{"compound": "Co₃HgC", "space_group": "Pm3̄m, cubic", "method": "MACE-MPA-0 (machine-learned potential)", "lowest zone-center optical phonon frequency (negative if imaginary) [1/cm]": 114.5}
{"compound": "Mo₃GeSi₅", "space_group": "Cm, monoclinic", "method": "PET-OMat-S (machine-learned potential)", "lowest zone-center optical phonon frequency (negative if imaginary) [1/cm]": 148.5}